crystal, symmetry, case, functional, remark, formation enthalpy [eV/atom]
MgPb2Sn2S5, R3m, -, DFT (LDA), doubtful: it includes the strain energy of another functional's geometry, -0.80
Hf2Ir6B, Fm-3m, -, mBEEF, -, -0.89
Sr2AuN, R-3m, -, r²SCAN+SOC, doubtful: it includes the strain energy of another functional's geometry, -0.72
SnSbO2Cl, Cmcm, -, MACE-MPA-0 (machine-learned potential), -, -1.39
Sr2Ni2Sn2N, C2/m, -, SevenNet-l3i5 (machine-learned potential), -, -0.51
W2Ru2CoPdSi6, Fmm2, -, DFT (LDA), doubtful: it includes the strain energy of another functional's geometry, -0.25
GaTeSiAs, P3m1, -, GAM, doubtful: it includes the strain energy of another functional's geometry, -0.07
Ga3B2P3Sb2, R3m, -, DFT (LDA), doubtful: it includes the strain energy of another functional's geometry, 0.03
HNiOCl, P63mc, -, SOGGA, doubtful: it includes the strain energy of another functional's geometry, -0.76
Cr5Mn, C2/m, -, DFT-PBEsol, -, 0.01
Fe3CoRh4As8, Cm, -, DFT-PBEsol, -, -0.39
CoAuAgSn2, P3m1, -, DFT-HSE06, doubtful: it includes the strain energy of another functional's geometry, 0.14
La4Se3SO4, Cm, -, SevenNet-l3i5 (machine-learned potential), -, -2.63
Cr5WOs2S8, P1, -, r²SCAN+rVV10, doubtful: it includes the strain energy of another functional's geometry, -0.38
Ta5NbW6, Immm, -, PET-MAD-S 1.6 (machine-learned potential), -, -0.07
Nb3MoAs6, Cm, -, DFT-r2SCAN, -, -0.48
Pd5O8, F-43m, -, DFT (LDA), doubtful: it includes the strain energy of another functional's geometry, -0.63
Ta2NbMo5, I4/mmm, -, DFT-PBEsol, -, -0.15
Au3AgSn2, Cmcm, -, DFT-HSE06, doubtful: it includes the strain energy of another functional's geometry, -0.05
Cs2Ca2H2ClF3, Fmmm, -, MS0, -, -2.33
CrRu5Al4, P4/mmm, -, SevenNet-l3i5 (machine-learned potential), -, -0.57
PtNb2S6, C2/m, "sheet, 1 layer", r²SCAN+D3(BJ), -, -0.96
Zr6Fe7, R-3m, -, PET-OMat-S (machine-learned potential), -, -0.17
Li2IrI3Br3, P1, -, r²SCAN+D3(BJ), -, -1.01